Simulation summary

TaW (space group Cmmm), (100) surface, film 4.8 angstroms in thickness
functional: PBE
electron work function: 3.72 eV

molybdenum phosphide, slab cut parallel to the (10$\bar{1}$0) plane, around 8 angstroms thick, outermost phosphorus swapped out for arsenic
functional: PBEsol
electron work function: 4.72 eV

CHfN$_{2}$Zr$_{2}$ (space group Imm2), (010) surface, film 4.6 angstroms in thickness
functional: LDA
electron work function: 2.58 eV

MgMnN$_{2}$ (space group I$\bar{4}$2d), (110) surface, film 9.6 angstroms in thickness
functional: PBEsol
remark: doubtful
electron work function: 4.03 eV

PbSe$_{5}$Sn$_{4}$ (space group I4/mmm), (100) surface, film 6.3 angstroms in thickness
functional: PBEsol
electron work function: 4.23 eV

AuNiSn$_{8}$ (space group C222), (010) surface, film 17.1 angstroms in thickness
functional: LDA
electron work function: 4.30 eV

AsCeS (space group P4/nmm), (100) surface, film 3.9 angstroms in thickness
functional: r2SCAN
electron work function: 4.60 eV

NiTe$_{2}$Zn (space group P$\bar{3}$m1), (10$\bar{1}$0) surface, film 11.0 angstroms in thickness
functional: PBE
electron work function: 4.72 eV

HfSe$_{4}$Sn, indium-for-tin substitution ($\mathrm{In_{Sn}}$) in a sheet, doped with 16.7% indium
functional: PBEsol
electron work function: 5.91 eV

Cu$_{3}$Ni (space group R$\bar{3}$m), (11$\bar{2}$0) surface, film 5.0 angstroms in thickness
functional: PBE
electron work function: 4.23 eV

GeMoSi (space group I4mm), (110) surface, film 11.6 angstroms in thickness
functional: PBEsol
electron work function: 4.27 eV

CNZr$_{4}$ (space group Cmmm), (010) surface, film 7.7 angstroms in thickness
functional: PBE
electron work function: 3.10 eV

B$_{2}$NP (space group R3m), (11$\bar{2}$0) surface, film 4.3 angstroms in thickness
functional: PBEsol
electron work function: 5.53 eV

AgPb (space group Pm$\bar{3}$m), (110) surface, film 10.3 angstroms in thickness
functional: revPBE
electron work function: 3.96 eV

monoclinic copper(II) fluoride, (010) surface, film 4.6 angstroms in thickness
functional: PBE
remark: doubtful
electron work function: 7.25 eV

S$_{2}$SeTi$_{2}$ (space group P$\bar{3}$m1), 2D sheet, number of layers: 1
functional: PBE+D3(BJ)
electron work function: 4.60 eV

alpha-tantalum hemicarbide (space group P$\bar{3}$m1), (10$\bar{1}$0) surface, film 8.0 angstroms in thickness
functional: PBEsol
electron work function: 3.77 eV

CsCl-type TiZn, (110) surface, film 11.0 angstroms in thickness
functional: PBE
electron work function: 3.67 eV

MoW$_{3}$ (space group P2$_{1}$/m), (010) surface, film 8.9 angstroms in thickness
functional: PBE
electron work function: 4.78 eV

RuIr (space group P-6m2), (11-20) surface, 5.4 Å film
functional: PBEsol
electron work function: 4.82 eV

dizirconium silicide (space group I4/mcm), (100) surface, film 9.8 angstroms in thickness
functional: LDA
electron work function: 3.14 eV

Pt$_{2}$Si$_{3}$ (space group P6$_{3}$/mmc), (0001) surface, film 6.0 angstroms in thickness
functional: PBE
electron work function: 4.26 eV

CoHfNiSi$_{2}$ (space group I$\bar{4}$m2), (100) surface, film 5.5 angstroms in thickness
functional: PBE
electron work function: 4.59 eV

C$_{3}$NbTa$_{2}$ (space group Immm), (010) surface, film 9.0 angstroms in thickness
functional: PBE+rVV10L
electron work function: 3.61 eV

AuCu$_{3}$Sn$_{4}$ (space group P$\bar{3}$m1), (10$\bar{1}$0) surface, film 3.6 angstroms in thickness
functional: PBEsol
electron work function: 4.38 eV

SnMoS4 (space group C2/m), sheet, 1 layer
functional: LDA
electron work function: 6.14 eV

Ge$_{2}$PdPt (space group Pmn2$_{1}$), (010) surface, film 17.4 angstroms in thickness
functional: PBE
electron work function: 4.63 eV

disilicon carbide (space group Fd$\bar{3}$m), (001) surface, film 8.1 angstroms in thickness
functional: r2SCAN
electron work function: 3.98 eV

HfN$_{2}$Zr (space group P4/mmm), (110) surface, film 4.5 angstroms in thickness
functional: PBEsol
electron work function: 2.82 eV

Ni3S2 (space group R32), (0001) surface, 9.3 Å film
functional: PBE
electron work function: 5.25 eV

nickel disilicide, slab cut parallel to the (111) plane, around 9 angstroms thick, outermost silicon swapped out for copper
functional: PBEsol
electron work function: 4.36 eV

FeCoB (space group Ima2), (010) surface, 7.5 Å film
functional: PBEsol
electron work function: 3.97 eV